r2SCANh predicts that rhombohedral lithium calcium tin telluride Li₂CaSn₂Te₄ [No. 160] has a magnetization M of 0.00 μB per atom.

r2SCAN meta-GGA gives triclinic hafnium zirconate [No. 2] a magnetization M of 0.00 μB per atom.

r2SCAN+U gives tetragonal thorium neptunium oxide ThNpO₄ [No. 123] (remark: the magnetic order is undecided) a magnetization M of 0.50 μB per atom.

r2SCAN meta-GGA predicts that tetragonal calcium hafnium zirconium nitride Ca₂HfZrN₄ [No. 119] has a magnetization M of 0.00 μB per atom.

r2SCAN meta-GGA predicts that monoclinic magnesium gallium oxide Mg₅Ga₆O₁₄ [No. 12] has a magnetization M of 0.00 μB per atom.

r2SCAN meta-GGA gives rhombohedral dipotassium hexafluoronickelate [No. 166] a magnetization M of 0.00 μB per atom.

r2SCAN+rVV10 predicts that orthorhombic tantalum molybdenum oxide Ta₂MoO₈ [No. 35] has a magnetization M of 0.00 μB per atom.

r2SCAN+rVV10 gives ZnIn [R-3m] a magnetization M of 0.00 μB per atom.

r2SCAN meta-GGA gives trigonal Sr₃Mg₂CdZn₃Sb₆ [No. 157] a magnetization M of 0.00 μB per atom.

r2SCAN meta-GGA predicts that tetragonal lanthanum scandium oxide La₂Sc₂O [No. 123] has a magnetization M of 0.00 μB per atom.

r2SCAN+U+rVV10 gives orthorhombic lead copper oxide PbCu₂O₃ [No. 59] a magnetization M of 0.00 μB per atom.

r2SCAN+rVV10 predicts that cubic Zr₃Tl intermetallic [No. 221] has a magnetization M of 0.00 μB per atom.

r2SCAN+rVV10 predicts that trigonal Ge₄Te₅ [No. 164] has a magnetization M of 0.00 μB per atom.

HSE06 hybrid DFT predicts that rhombohedral germanium(II) selenide [No. 160] has a magnetization M of 0.00 μB per atom.

r2SCAN meta-GGA predicts that Be2NiO3 [Cmc21] has a magnetization M of 0.00 μB per atom.

r2SCAN meta-GGA gives CdZn7Se8 [F-43m] a magnetization M of 0.00 μB per atom.

r2SCAN meta-GGA gives monoclinic palladium gallium oxide Pd₂Ga₂O₇ [No. 12] a magnetization M of 0.00 μB per atom.

HSE06+D3 predicts that orthorhombic rubidium indium iodide RbInI₂ [No. 62] has a magnetization M of 0.00 μB per atom.

r2SCAN meta-GGA gives orthorhombic Pr₂CuSn₄ intermetallic [No. 62] (remark: 4f moments left out) a magnetization M of 0.00 μB per atom.

r2SCAN meta-GGA predicts that TiNbRu2 [Fm-3m] has a magnetization M of 0.00 μB per atom.

r2SCAN meta-GGA predicts that monoclinic thallium barium lead oxide TlBa₂PbO₆ [No. 12] has a magnetization M of 0.00 μB per atom.

r2SCAN meta-GGA predicts that cubic actinium gallium oxide AcGaO₃ [No. 221] has a magnetization M of 0.00 μB per atom.

r2SCAN+U gives rhombohedral Li₄Ag₃Fe₂Cr₃O₁₆ [No. 160] a magnetization M of 0.04 μB per atom.

GGA-PBEsol predicts that hexagonal magnesium niobium nitride MgNb₂N₃ [No. 193] has a magnetization M of 0.00 μB per atom.

r2SCAN+D4 predicts that trigonal Ir₃SbTe₂ [No. 164] has a magnetization M of 0.00 μB per atom.

r2SCAN meta-GGA gives Ti6Al4C7 [P-6m2] a magnetization M of 0.00 μB per atom.

r2SCAN meta-GGA gives triclinic lanthanum scandium aluminum oxide La₄Sc₃AlO₁₂ [No. 2] a magnetization M of 0.00 μB per atom.

r2SCAN+rVV10 predicts that monoclinic Cu₂HgSiTe₃Se [No. 8] has a magnetization M of 0.00 μB per atom.

r2SCAN+D4 gives trigonal Hg₃O(NO₃)N [No. 156] a magnetization M of 0.00 μB per atom.

r2SCAN+U+rVV10 gives orthorhombic copper hafnium oxide Cu₂HfO₃ [No. 59] a magnetization M of 0.00 μB per atom.

HSE06 hybrid DFT gives rhombohedral ZnInPS [No. 160] a magnetization M of 0.00 μB per atom.

GGA-PBEsol predicts that orthorhombic YSc₃ intermetallic [No. 63] has a magnetization M of 0.00 μB per atom.